Simulation summary

cubic EuRu$_{4}$P$_{12}$ (Im$\bar{3}$) / r²SCAN / bulk modulus B$_{0}$: 170 GPa
orthorhombic CuGaTiSe$_{3}$ (Cmcm) / r²SCAN / modulus of the copper nuclear quadrupole coupling e²Qq/h: 1.55 MHz / highest Cu NQR frequency: 0.780 MHz / V$_{zz}$(Ti): 2.05 ×10²¹ V/m² / titanium electric field gradient (EFG) asymmetry parameter: 0.93 / modulus of the titanium nuclear quadrupole coupling e²Qq/h: 12.2 MHz / highest Ti NQR frequency: 2.38 MHz
C10H12N2OS2 (P-1) / HSE06 / theoretical minimum direct band gap: 3.26 eV / theoretical fundamental gap including spin–orbit effects: 3.10 eV
orthorhombic Sr$_{3}$Pt$_{2}$Al$_{2}$ (Pbcm) / r²SCAN / resistivity–mean free path product along the worst axis: 79.6 ×10⁻¹⁶ Ω m²
rhombohedral Y$_{3}$Ir$_{7}$B$_{2}$ (R$\bar{3}$m) / r²SCAN / formation energy: -0.8 eV per atom
hexagonal ordered Ba$_{0.5}$Sr$_{0.5}$As (P$\bar{6}$2m) / r2SCAN+rVV10 shifted to the HSE06 gap / long-wavelength index of refraction: 2.77 / ion-clamped dielectric constant: 7.66 / index of refraction at 589 nm: 3.53 / static electronic birefringence: 0.641 / optical birefringence at 589 nm: 1.668 / lowest photon energy with direct absorption coefficient α$_{dir}$ ≥ 1 μm⁻¹: 1.72 eV
orthorhombic Tl$_{3}$NpTe$_{4}$ (Cmmm) / r2SCAN+rVV10 / volume: 34 Å³ per atom
hexagonal NbPdS$_{2}$ (P6$_{3}$/mmc) / r²SCAN / V$_{zz}$(Nb): -8.09 ×10²¹ V/m² / niobium electric field gradient (EFG) asymmetry parameter: 0.00 / modulus of the niobium nuclear quadrupole coupling e²Qq/h: 62.6 MHz / highest Nb NQR frequency: 10.4 MHz / V$_{zz}$(S): 2.57 ×10²¹ V/m² / sulfur electric field gradient (EFG) asymmetry parameter: 0.00
monoclinic Tl$_{4}$Sb$_{2}$O$_{5}$ (Cm) / r²SCAN / CBM effective mass: 0.72 m₀
Ra3In2Bi4 (C2/m) / r2SCAN+rVV10 / resistivity–mean free path product along the worst axis: 316 ×10⁻¹⁶ Ω m²
cubic Ba$_{2}$YPtO$_{6}$ (Fm$\bar{3}$m) / r²SCAN / Pt-projected spin moment magnitude from a calculation with spin-orbit coupling: 0.14 μ_B / net spin moment with SOC: 0.39 μB per formula unit
C12H12Cl2GaN (P21) / r2SCAN+rVV10 / average Bader charge of N: -1.15 e / average Bader charge of H: 0.06 e / average Bader charge of Ga: 1.53 e / average Bader charge of C: 0.01 e / average Bader charge of Cl: -0.63 e
Au2CeLa2Si4Zn2 (Immm) / r²SCAN / modulus of the zinc nuclear quadrupole coupling e²Qq/h: 10.9 MHz / highest Zn NQR frequency: 3.28 MHz
tetragonal Mn$_{2}$ZnGe (P4/mmm) / r²SCAN (remark: metallic, and in good metals electrons carry most of the heat) / B/G: 1.46 / speed of longitudinal sound waves: 5.02 km s⁻¹ / shear sound velocity: 3.01 km s⁻¹ / average speed of sound: 3.33 km s⁻¹ / Debye temperature θ$_{D}$: 410 K / amorphous limit of the lattice thermal conductivity: 1.1 W m⁻¹ K⁻¹
tetragonal Ni$_{2}$ZnSi (P4/mmm) / r²SCAN / color coordinate L*: 72 / CIELAB a* (+ red, − green): 5 / colour coordinate b*: -1 / metric chroma C*$_{ab}$: 5
cubic LaYAgAl (F$\bar{4}$3m) / r²SCAN / reflectivity at 450 nm: 54 % / reflectivity at 550 nm: 51 % / reflectivity at 633 nm: 50 % / reflectivity at 650 nm: 50 %
orthorhombic Pr$_{2}$Ru$_{3}$Ge$_{5}$ (Ibam) / r²SCAN / reflectivity at 450 nm: 41 % / reflectivity at 550 nm: 45 % / reflectivity at 633 nm: 46 % / reflectivity at 650 nm: 46 %
monoclinic Zr$_{4}$PdPt$_{3}$ (Pm) / r²SCAN / color coordinate L*: 76 / CIELAB a* (+ red, − green): 0.00 / colour coordinate b*: 6 / metric chroma C*$_{ab}$: 6
angelellite (Fe$_{4}$O$_{3}$(AsO$_{4}$)$_{2}$) / r2SCAN+U / V$_{zz}$(As): -1.91 ×10²¹ V/m² / arsenic electric field gradient (EFG) asymmetry parameter: 0.17 / modulus of the arsenic nuclear quadrupole coupling e²Qq/h: 14.4 MHz / highest As NQR frequency: 7.22 MHz
VRh (P4/mmm) / r²SCAN / V–Rh nearest-neighbor distance: 2.64 Å
monoclinic C$_{8}$H$_{8}$Ag$_{2}$N$_{6}$O$_{7}$S (Cc) / HSE06 / theoretical minimum direct band gap: 3.22 eV / theoretical fundamental gap including spin–orbit effects: 3.17 eV
tetragonal Gd$_{5}$Mg$_{3}$ (P4/mmm) / r²SCAN / volume: 30 Å³ per atom
hexagonal Nb$_{3}$CuAl$_{3}$Si$_{2}$ (P$\bar{6}$2m) / r²SCAN / number of electrons in occupied 3p states per Si atom: 2.8 / centroid of the occupied Si 3p PDOS (E$_{F}$ = 0): -4.40 eV
tetragonal CaSnBi$_{2}$ (P4/mmm) / HSE06 / theoretical fundamental gap including spin–orbit effects: 0.00 eV